With a mean-field microkinetic model on r²SCAN+rVV10//rev-vdW-DF2 (worse than guessing on published processes), we obtain for the NiAl thermal ALD recipe (dose 1: Ni(CO)4, dose 2: Al(CH3CH(CH2)CH3)3, starting surface: Al-terminated NiAl(100)) (doses: 10 Pa for 2 s then 100 Pa for 10 s, with 5 s purges) (remark: this model missed its lab check; growth from the precursor alone may be false; the model has no sink for the precursor's carbon, so any that stays limits growth; saturation is unsure, as dense layers rebuild the surface; no growth of NiAl, with solid C favoured; that may be false, as this functional puts deposition too far uphill; the co-reactant alone keeps depositing its own metal) a net Al loading per cycle at T = 100 °C of 0.0068 atoms/nm² and a net Ni loading per cycle at T = 100 °C of 0.0053 atoms/nm².